First-principles data

rev-vdW-DF2//r²SCAN+rVV10 run on pristine monoclinic ZrO2(-111) slab after adding 3.0 HCl per nm² as adsorbate, 1.33 nm² cell (remark: a rebuilt layer, which a real surface needn't reach) finished: vacuum level offset between the modified and unmodified surfaces (modified minus unmodified), referenced to the bulk-like region of the slab = 0.32 eV
rev-vdW-DF2//r²SCAN+rVV10 run on initially bare α-Al2O3(1-102), after adsorbing 0.8 HF per nm², 1.22 nm² cell finished: vacuum level offset between the modified and unmodified surfaces (modified minus unmodified), referenced to the bulk-like region of the slab = 0.27 eV